{"compound": "Ta3Pd2", "space_group": "#139", "system": "at the lattice parameters of V3Pd2", "method": "r2SCAN meta-GGA", "electronic DOS in a window of about ±0.2 eV centered on the Fermi energy [states/eV per atom]": 0.565, "polarization-averaged intraband plasma energy [eV]": 6.046, "ħω_p,ab [eV]": 6.805, "intraband plasma energy for polarisation parallel to the c axis [eV]": 4.131, "orientationally averaged ρλ figure of merit [10⁻¹⁶ Ω m²]": 8.783, "ab-plane ρ × λ [10⁻¹⁶ Ω m²]": 6.817}
{"compound": "TiTaWAl", "space_group": "F-43m", "method": "AM05", "remark": "doubtful: it includes the strain energy of another functional's geometry", "formation energy per atom [eV atom⁻¹]": -0.17}
{"compound": "BaBi2O4", "space_group": "C2/m", "system": "at 6 GPa", "method": "r2SCAN+D3(BJ)", "remark": "without LO-TO splitting", "highest-frequency Γ mode without LO–TO splitting [cm⁻¹]": 674}
{"compound": "Sn4SSeTe2", "space_group": "#160", "system": "under biaxial strain of +3.6% in the (11-20) plane", "method": "DFT (PBEsol)", "remark": "doubtful: the cells may differ in a second way, such as a distortion that only some of them made, so their differences needn't come from the stated change", "total energy per atom referenced to zero strain [meV per atom]": 15.38}
{"compound": "Mo2CuRh", "space_group": "#25", "method": "PET-OMat-S (machine-learned potential)", "remark": "without LO-TO splitting", "highest-frequency Γ mode without LO–TO splitting [cm⁻¹]": 235}
{"compound": "half-Heusler ZrPdGe", "space_group": "F-43m", "method": "vdW-DF2", "atomic volume [Å^3/atom]": 21.2}
{"compound": "Ga7P4Sb3", "space_group": "#160", "method": "HSE06 hybrid DFT", "calculated E_g^dir [eV]": 0.284}
{"compound": "La2CoSi", "space_group": "#160", "method": "AM05", "electronic DOS in a window of about ±0.2 eV centered on the Fermi energy [states/eV per atom]": 1.050, "mean magnitude of the group velocity on the Fermi surface [10⁵ m/s]": 2.187}
{"compound": "Na7TaO6", "space_group": "#146", "method": "DFT (PBEsol)", "atomic volume [Å^3/atom]": 13.0}
{"compound": "lime (CaO)", "system": "strained +1.5% in shear between [110] and [001]", "method": "MS2", "calculated bandgap [eV]": 4.01, "measured": "unstrained CaO (Fm-3m): band gap 7.0 eV"}
{"compound": "kesterite-type MgCu2SnSe4", "method": "B3LYP", "calculated E_g^dir [eV]": 1.266}
{"compound": "ordered AlP0.4As0.6", "space_group": "#119", "system": "under an applied pressure of 6 GPa", "method": "DFT (PBEsol)", "remark": "without LO-TO splitting", "highest-frequency Γ mode without LO–TO splitting [cm⁻¹]": 470}
{"compound": "ordered Hg0.8Cd0.2S", "space_group": "#160", "system": "at the lattice parameters of Hg4ZnS5", "method": "HSE06 hybrid DFT", "calculated E_g^dir [eV]": 0.692}
{"compound": "SrAu5", "space_group": "#216", "method": "PET-OMAD-S (machine-learned potential)", "remark": "without LO-TO splitting", "highest-frequency Γ mode without LO–TO splitting [cm⁻¹]": 208}
{"compound": "HfCo2In", "space_group": "Fm-3m", "method": "SevenNet-l3i5 (machine-learned potential)", "wavenumber of the lowest-lying optical phonon at the Brillouin zone centre (negative if imaginary) [cm⁻¹]": 97.60}
{"compound": "Sc2InTe", "space_group": "#160", "method": "DFT (PBEsol)", "ab-plane ρ × λ [10⁻¹⁶ Ω m²]": 18.03, "ρλ product along [001] [10⁻¹⁶ Ω m²]": 28.08, "Hill-averaged Poisson ratio": 0.304, "polycrystalline longitudinal elastic wave velocity v_l [km s⁻¹]": 4.277, "transverse wave speed c_T in a polycrystalline solid [km s⁻¹]": 2.268, "Debye temperature from elastic constants [K]": 259.8}
{"compound": "CaZnP", "space_group": "C2/m", "system": "+3% uniaxial strain along [010], other dimensions held", "method": "DFT (PBEsol)", "wavenumber of the lowest-lying optical phonon at the Brillouin zone centre (negative if imaginary) [cm⁻¹]": 122.6}
{"compound": "In5GaAs3P3", "space_group": "#156", "method": "PET-MAD-S 1.6 (machine-learned potential)", "formation energy per atom [eV atom⁻¹]": -0.38}
{"compound": "ordered In2.5Ga0.5S4", "space_group": "#82", "method": "r2SCAN meta-GGA", "formation energy per atom [eV atom⁻¹]": -0.67}
{"compound": "Hg2AsI2", "space_group": "P-1", "method": "rVV10", "calculated E_g^dir [eV]": 1.522}
{"compound": "L12 MnZn3", "space_group": "Pm-3m", "method": "DFT-LDA", "remark": "not the ground state; doubtful", "wavenumber of the lowest-lying optical phonon at the Brillouin zone centre (negative if imaginary) [cm⁻¹]": 162.4}
{"compound": "SrCa4CdTe6", "space_group": "#12", "method": "r2SCAN meta-GGA", "wavenumber of the lowest-lying optical phonon at the Brillouin zone centre (negative if imaginary) [cm⁻¹]": 36.69}
{"compound": "Ga2AlB2N5", "space_group": "#160", "method": "DFT-LDA", "remark": "doubtful: it includes the strain energy of another functional's geometry", "formation energy per atom [eV atom⁻¹]": -0.95}
{"compound": "AgCuHgPbTe4", "space_group": "#82", "method": "DFT (PBEsol)", "remark": "without LO-TO splitting", "highest-frequency Γ mode without LO–TO splitting [cm⁻¹]": 177}